Task: estimate the PBEsol result for bismuth tantalate (BiTaO₄) in P2/c.
Answer: hole mass (harmonic mean over directions) 0.882 m_e, shear modulus (Hill average) 58.31 GPa, Young's modulus (Hill average) 151.9 GPa, Poisson's ratio (Hill average) 0.303 and longitudinal speed of sound in a polycrystal 4.656 km/s

Task: estimate the r2SCAN+SOC result for Cd₂Pb₃S₃Se₂ in R3̄m.
Answer: hole mass (harmonic mean over directions) 0.542 m_e

Q: What does PBEsol give for Zn₆S₅Se in P31m?
A: The hole mass (harmonic mean over directions) is 0.404 m_e.

Q: What does r2SCAN+rVV10 give for monoclinic aluminum niobate in C2/m (ε = +1.6% along [010], all other strain components zero) (remark: doubtful)?
A: The hole mass (harmonic mean over directions) is 3.058 m_e.

Task: estimate the r2SCAN result for MgPb₂SeTe₂ in Immm.
Answer: hole mass (harmonic mean over directions) 0.231 m_e

Task: estimate the PBEsol result for BeZn₄Se₂Te₃ in R3m.
Answer: hole mass (harmonic mean over directions) 0.259 m_e

Task: estimate the r2SCAN+D4 result for IAtCl₂ in P1̄.
Answer: hole mass (harmonic mean over directions) 1.010 m_e

Task: estimate the LAK result for Mg₆TiO₈ in Fm3̄m (-1% uniaxial strain parallel to [001]).
Answer: hole mass (harmonic mean over directions) 2.013 m_e

Q: What does rSCAN give for ZrPtS4 in P2/m (+1% uniaxial strain along [001], other dimensions held) (remark: doubtful)?
A: The hole mass (harmonic mean over directions) is 0.675 m_e.

Q: What does r2SCAN give for KAsTi₂O₆ in Amm2 (6 GPa)?
A: The hole mass (harmonic mean over directions) is 1.636 m_e.

Q: What does r2SCAN+rVV10 give for YScGaN3 in Imm2?
A: The hole mass (harmonic mean over directions) is 0.495 m_e.

Q: What does LDA give for CFN in Imm2 (remark: doubtful)?
A: The hole mass (harmonic mean over directions) is 2.997 m_e.

In experiments on CdSe (P63mc), the hole mass is 0.6 m_e.
Q: What does r2SCAN give for zincblende cadmium selenide in F4̄3m?
A: The hole mass (harmonic mean over directions) is 0.228 m_e.

Q: What does AM05 give for Ca₂CN₂H₂ in P3̄m1?
A: The hole mass (harmonic mean over directions) is 1.423 m_e, the elastic constant C11 is 92.40 GPa, the elastic constant C12 is 28.87 GPa, the elastic constant C13 is 39.14 GPa and the elastic constant C33 is 125.1 GPa.

Task: estimate the rVV10 result for C18H10Cl2O2S2 in P-1 (-3.6% uniaxial strain along [100], other dimensions held) (remark: doubtful).
Answer: hole mass (harmonic mean over directions) 6.271 m_e

Q: What does rVV10 give for CO2 in Pbcn (-1.5% biaxial strain in the (100) plane)?
A: The hole mass (harmonic mean over directions) is 2.840 m_e, the energy relative to the unstrained cell is 0.407 meV/atom and the mean in-plane stress, positive in tension is -0.319 GPa.